DFT results

* one V adatom on free-standing monolayer 1H-MoS₂ with one Mo replaced by Re, at its adsorption site: r2SCAN+rVV10 (remark: this method missed its lab check) out-of-plane distance from the center plane of the sheet 2.76 Å
* one Pb adatom on free-standing monolayer 1H-MoS₂ with a 21.8° pentagon/heptagon tilt grain boundary (Mo-Mo bonded), at its adsorption site: r2SCAN+rVV10 (remark: this method missed its lab check) out-of-plane distance from the center plane of the sheet 2.79 Å
* single Ca atom on free-standing monolayer 1H-WS₂ with a V_WS6 vacancy complex (one W and its six S neighbours missing), at the top of the penetration barrier: r2SCAN+rVV10 out-of-plane distance from the center plane of the sheet 0.00 Å, Ca Bader charge 1.35 e, atomic moment of calcium by Hirshfeld analysis 0.23 μ_B, total spin moment of the cell 4 μ_B, shortest Ca-W distance 3.08 Å, E_def(sheet) 0.09 eV
* Li on free-standing pristine graphene under +2% biaxial strain (tensile), at the top of the penetration barrier: r2SCAN+rVV10 out-of-plane distance from the center plane of the sheet 0.00 Å, Li Bader charge 0.79 e, shortest Li-C distance 1.57 Å, E_def(sheet) 1.75 eV
* one Cl atom on free-standing graphene with a divacancy whose 4 rim atoms are replaced by N and O in turn, at its landing site: r2SCAN+rVV10 vertical distance from the central plane of the sheet 2.21 Å, Bader charge q on the Cl atom -0.34 e, magnetic moment in the PAW sphere of Cl 0.03 μ_B, nearest-neighbor distance from guest Cl to sheet C 1.96 Å, max. atomic displacement (sheet) 0.42 Å, M_tot (spin) 1 μ_B
* single Si atom on free-standing h-BN (monolayer), divacancy, at its deepest site: r2SCAN+rVV10 (remark: bonds of the sheet break open) vertical distance from the central plane of the sheet 0.00 Å, Bader charge q on the Si atom 2.25 e, magnetic moment in the PAW sphere of Si 0.00 μ_B, nearest-neighbor distance from guest Si to sheet N 1.77 Å, nearest-neighbor distance from guest Si to sheet B 2.08 Å, max. atomic displacement (sheet) 0.62 Å
* one C atom on free-standing graphene with a divacancy whose 4 rim atoms are replaced by N and O in turn, at the transition state for passing through: r2SCAN+rVV10 (remark: changing places with one of the sheet's atoms may be far easier) vertical distance from the central plane of the sheet 0.00 Å, Bader charge q on the C atom 0.99 e, magnetic moment in the PAW sphere of C 0.00 μ_B, nearest-neighbor distance from guest C to sheet N 1.32 Å, nearest-neighbor distance from guest C to sheet O 1.49 Å, max. atomic displacement (sheet) 0.14 Å
* one Pb atom on free-standing monolayer 1H-MoTe2 with two Te vacancies, one in each face and as close as they can be, where it lands: r2SCAN+rVV10 (remark: this method missed its lab check) out-of-plane distance from the center plane of the sheet 2.52 Å
* one B atom on suspended 1H-WS₂ monolayer with a closest-spaced top–bottom pair of S vacancies, at its landing site: r2SCAN+rVV10 vertical distance from the central plane of the sheet 0.88 Å, Bader charge q on the B atom -0.59 e, magnetic moment in the PAW sphere of B 0.07 μ_B, nearest-neighbor distance from guest B to sheet W 2.02 Å, max. atomic displacement (sheet) 0.26 Å, M_tot (spin) 1 μ_B
* one Ga atom on free-standing monolayer 1H-MoTe2 with one Mo vacancy, where it lands: r2SCAN+rVV10 (remark: this method missed its lab check) out-of-plane distance from the center plane of the sheet 3.68 Å
* single Ca atom on freestanding 1T-PtS₂ monolayer with two S vacancies at nearest sites on opposite faces, at the top of the penetration barrier: r2SCAN+rVV10 out-of-plane distance from the center plane of the sheet 1.88 Å, Ca Bader charge 1.49 e, atomic moment of calcium by Hirshfeld analysis 0.11 μ_B, total spin moment of the cell 0.0 μ_B, shortest Ca-Pt distance 2.80 Å, E_def(sheet) 2.52 eV
* one F atom on free-standing graphene with a six-atom hole (one ring) whose 6 rim atoms are replaced by O, where it lands: r2SCAN+rVV10 vertical distance from the central plane of the sheet 1.71 Å, Bader charge q on the F atom -0.61 e, magnetic moment in the PAW sphere of F 0.04 μ_B, nearest-neighbor distance from guest F to sheet C 1.45 Å, max. atomic displacement (sheet) 0.39 Å, M_tot (spin) 1 μ_B
* one Ag atom on free-standing pristine monolayer 1H-WSe2, at 4% biaxial tension, where it lands: r2SCAN+rVV10 (remark: this method missed its lab check) out-of-plane distance from the center plane of the sheet 3.69 Å
* single Sr atom on freestanding monolayer 1H-MoTe₂ with a V_Mo defect, at the top of the penetration barrier: r2SCAN+rVV10 out-of-plane distance from the center plane of the sheet 2.22 Å, Sr Bader charge 1.41 e, atomic moment of strontium by Hirshfeld analysis 0.00 μ_B, total spin moment of the cell 2 μ_B, shortest Sr-Te distance 2.89 Å, E_def(sheet) 2.59 eV
* one Kr atom on free-standing graphene with a 16-atom hole (four rings, fused as in pyrene) whose 10 rim atoms are replaced by O, at the equilibrium physisorption geometry: r2SCAN+rVV10 vertical distance from the central plane of the sheet 0.06 Å, in-plane radial distance r from the defect center 0.72 Å, Bader charge q on the Kr atom 0.00 e, nearest-neighbor distance from guest Kr to sheet O 3.72 Å, max. atomic displacement (sheet) 0.00 Å, M_tot (spin) 0.00 μ_B